HSE06 on r2SCAN+rVV10 geometries gives wurtzite GaN doped with 33.3% La on the cation sites ((0001) epitaxial film, +1% biaxial strain, alloy modeled by one Ga32La16N48 SQS) (remark: this method missed its lab check) a computed band gap (counting any defect levels) of 2.27 eV.

PBEsol + Boltzmann transport with a constant mean free path gives rhombohedral Ni3Se2 (R32) (r2SCAN-relaxed structure) (remark: not checked against measurements) a transverse orbital magnetoresistance Δρ/ρ (averaged over three axes, with field times mean free path at 100 T nm) of 0.54 %, a transverse orbital magnetoresistance Δρ/ρ (averaged over three axes, with field times mean free path at 1000 T nm) of 21 %, a longitudinal orbital magnetoresistance Δρ/ρ (averaged over three axes, with field times mean free path at 100 T nm) of 0.18 % and a longitudinal orbital magnetoresistance Δρ/ρ (averaged over three axes, with field times mean free path at 1000 T nm) of 5.8 %.

r²SCAN predicts that an extra Mo atom in amorphous Si2N2O (charge +2, Fermi level at mid-gap, mean over cells' lowest sites) (remark: not checked against measurements; a learned potential made the glass; the guest binds to a flaw of the glass in some cells) has a solution energy (against bulk Mo) of 4.30 eV and a solution energy (against a free Mo atom) of -1.31 eV.

rev-vdW-DF2 gives CH3NCH adsorbed on Ru(0001) a shortest bond from adsorbate C to surface Ru of 2.02 Å, a shortest bond from adsorbate N to surface Ru of 2.09 Å, a C-H bond length within the adsorbate of 1.10 Å and a longest C-N bond length within the adsorbate of 1.47 Å.

ωB97M-V//ωB97X-D3(BJ) gives the unimolecular decomposition HfCl3(OSiH3)⁻ → SiH3O + HfCl3⁻ in vacuum (remark: not checked against measurements) a dissociation energy at 0 K of 5.61 eV.

scalar-relativistic CCSD(T) gives the isolated neutral Pd–Cs diatomic system (classical trajectories on the repulsive branch of the lowest potential curve found, at the stated c.m. energy) (remark: not checked against measurements; less sure, as one determinant describes the pair poorly) a momentum-transfer cross section (at 1000 eV) of 2.04 Å² and a momentum-transfer cross section (at 3000 eV) of 1.10 Å².

RPBE on rescaled r2SCAN geometries predicts that a free-standing 1.19 nm thick (10-10) film of Os (P63/mmc) (slab of 10 atomic layers cleaved to leave Os 0.79 Å above the underlying plane on each face) (remark: not checked against measurements) has an excess energy over the bulk crystal (0 K) of 0.478 eV/atom and an excess energy per nominal surface area (0 K) of 3.18 J/m².

transition-state theory on HSE06-D3(BJ)//r2SCAN+rVV10 gives the reaction O-H* + MoCl5 → O-MoCl4* + HCl at a full inhibitor layer of 1,3-diisopropylimidazol-2-ylidene (bound by IiPr + H* → C9H17N2*; 0.7 per nm²) on non-crystalline SiO2 with 4.1 surface OH groups per square nanometer (1.45 nm² supercell, gas pressure 10 Pa) (remark: not checked against measurements; an unconfirmed saddle; one patch of a glass that a learned potential made; the slab has a lower form; with estimated vibrations) a log10 of the net rate per site in s⁻¹, ignoring competing reactions (250 °C) of -6.0, a log10 of the net rate per site in s⁻¹, ignoring competing reactions (400 °C) of -1.7 and a log10 of the net rate per site in s⁻¹, ignoring competing reactions (550 °C) of 0.4.

r²SCAN predicts that oxygen vacancy with incorporated nitrogen near the interface between amorphous SiO2 and the amorphous InGaZnO4 beneath it (distance from interface 1 into the amorphous InGaZnO4: 1.3 Å) (remark: one site in one model; a metastable level in HSE06; the glass itself may hold the carrier; includes a wider rearrangement of the stack; the same calculation in HSE06 missed its lab check) has a transition level above valence band of amorphous InGaZnO4 (+2/+1) of 1.01 eV.

optB88-vdW//rev-vdW-DF2 gives dissociation of adsorbed AlBrI2 into AlBrI* and I* on Al-terminated Al3Ti(110) (remark: this method puts whole depositions too far uphill) a reaction energy (each species adsorbed separately) of -0.02 eV.

GGA-PBEsol predicts that LuIrSn (P-62m) (r2SCAN-relaxed structure) has a product ρλ of resistivity and mean free path (constant mean free path, along a) of 26.2 ×10⁻¹⁶ Ω m², a product ρλ of resistivity and mean free path (constant mean free path, along c) of 9.97 ×10⁻¹⁶ Ω m² and a product ρλ of resistivity and mean free path (constant mean free path, from the conductivity's mean over directions) of 17.0 ×10⁻¹⁶ Ω m².

CCSD(T)//PBE0-D3(BJ) predicts that the gas-phase reaction BH2(OtBu) → BH + tBuOH (remark: not checked against measurements; the saddle lies below the separated products) has an activation enthalpy at 298 K (one step) of 446.3 kJ/mol.

PBEsol (partly with r2SCAN force constants) + T-matrix and Boltzmann transport gives an Ag substitutional on Si in 4H-SiC (polytype 4H, site Si(h), charge state 0, 3 unpaired e⁻, defect conc. 1E20/cm³) (remark: the same calculation in r2SCAN missed its lab check; leaves out scattering by the defect's spin or reorientation; from a small supercell, whose images affect the defect strongly) a mean phonon-defect scattering rate (2 THz) of 1.8 ns⁻¹, a mean phonon-defect scattering rate (3 THz) of 51 ns⁻¹, a mean phonon-defect scattering rate (4 THz) of 450 ns⁻¹, a mean phonon-defect scattering rate (6 THz) of 52 ns⁻¹, a mean phonon-defect scattering rate (8 THz) of 84 ns⁻¹ and a mean phonon-defect scattering rate (12 THz) of 100 ns⁻¹.

ωB97M-V//r2SCAN+rVV10 gives the reaction Sn(hfac)4* → Sn vacancy + Sn(hfac)4(g) at a top Sn atom (originally bonded to 6 F) on SnF4(001) (1.65 nm² slab cell) (remark: not checked against measurements; a state may be metastable) a desorption energy of the etch product of 1.44 eV.

ωB97M-V//ωB97X-D3(BJ) gives the gas-phase dissociative electron attachment e⁻ + Mo(CO)(PH3) → Mo(PH3)⁻ + CO (remark: not checked against measurements; a ground state's spin is unsure; the neutral has a lower form) a thermochemical threshold energy at 0 K of 0.78 eV.

rev-vdW-DF2 gives SiClF/C54-TiSi2(111) (Si-terminated, Si precoverage 17.6 nm⁻²) (slab cell with a surface area of 1.36 nm²) (remark: this method missed its lab check on clean surfaces; the surface itself rearranges; the layer rearranges into a lower form than its reference; the layer has a lower arrangement that the search missed; the search may have missed a lower arrangement of the layer) a formation energy (against HF(g), SiH4(g), HCl(g) and H2(g)) of -3.37 eV and a change in adsorption energy from the clean surface (positive if weaker) of -0.92 eV.

scalar-relativistic MP2 predicts that the isolated neutral Ba–Au diatomic system (classical trajectories on the repulsive branch of the lowest potential curve found, at the stated c.m. energy) (remark: not checked against measurements) has a momentum-transfer cross section (at 100 eV) of 5.85 Å², a momentum-transfer cross section (at 300 eV) of 3.91 Å², a momentum-transfer cross section (at 1000 eV) of 2.31 Å² and a momentum-transfer cross section (at 3000 eV) of 1.30 Å².

r2SCAN+rVV10 predicts that a 180° ferroelectric domain wall lying in the (31-40) plane of wurtzite MgS (IDB* inversion domain boundary, kinks every 3½ unit cells, wall step by motion of these kinks) has a mean bond length of Mg (inside a domain) of 2.445 Å, a mean bond length of Mg (at the wall) of 2.443 Å and a mean bond length of Mg (at the moving wall's transition state) of 2.440 Å.

r²SCAN predicts that a Zn atom (bonded to 5 O; 3.96 Å from the defect) at interstitial H (charge +1; as a hydroxyl; nearest metals Zn at 2.5 Å, Zn at 2.5 Å, Zn at 2.5 Å, Zn at 2.6 Å and Zn at 2.7 Å) in non-crystalline In-Zn oxide of metal composition In:Zn = 1:5 (remark: not checked against measurements; a learned potential made the glass; without the cell's charged background, about 0.2 eV higher per unit of positive charge; with the core hole its sign may differ) has an initial-state Zn 1s binding-energy shift (relative to its element's mean in the defect-free film) of 0.33 eV and an initial-state Zn 1s binding-energy shift (relative to the same atom without the defect) of 0.17 eV.

PBEsol ΔSCF on HSE06 geometries gives an O atom (bonded to 2 Si at 1.65 to 1.67 Å with an angle of 140°; 2.4 Å from the defect's centre; 2.7 Å into the amorphous SiO2 from the interface) at an O vacancy (charge 0; 4.0 Å into the amorphous SiO2 from the interface) in a stack of SiO2 over Si3N4 (remark: atoms' shifts narrowly missed their lab check; one small model of the interface) a core-level O 1s binding-energy shift (relative to the same atom without the defect) of -0.26 eV, an initial-state part of the O 1s shift (relative to the same atom without the defect) of -0.05 eV and a final-state (screening) part of the O 1s shift (relative to the same atom without the defect) of -0.21 eV.

r2SCAN+rVV10 predicts that the reaction Nb-O + H2O → Nb-OH + H-O of one molecule with one Nb-O bond in amorphous-phase Nb2O5 (one representative site, d(Nb–O) = 1.91 Å, ∠Nb–O–Nb = 151°, attacked Nb bound to 5 O, leaving O to 2 Nb) (remark: a learned potential made the glass; other bonds change too; the attacked bond doesn't fully break) has a zero-point correction to the transition-state energy (relative to the free gas and the empty glass) of 0.00 eV and a zero-point correction to the reaction energy (from the free gas and the empty glass) of 0.12 eV.

HSE06 on r2SCAN geometries gives an O atom (bonded to 3 In and 1 Ga; 2.65 Å from the defect) at an O vacancy holding two H (charge +2; as one H on metal and a hydroxyl; the missing O was bonded to 2 In and 1 Zn; nearest metals In at 2.0 Å, In at 2.3 Å, Zn at 2.7 Å, Ga at 3.4 Å and Ga at 3.6 Å) in amorphous InGaZnO4 (remark: such values missed their lab check; a learned potential made the glass; the structure isn't a minimum in HSE06) a quadrupole coupling C_Q of ¹⁷O of 2.12 MHz.

B2GP-PLYP-D3(BJ)//ωB97X-D3(BJ) predicts that the gas-phase dissociative ionization e⁻ + HfCp2F2 → HfCpF2 + Cp⁺ + 2 e⁻ (remark: not checked against measurements) has a thermochemical threshold energy at 0 K of 12.33 eV.

rev-vdW-DF2 gives dissociation of adsorbed AlClF into AlF* and Cl* on Al-terminated RuAl(100) (remark: this method puts whole depositions too far uphill) a reaction energy (each species adsorbed separately) of 0.24 eV.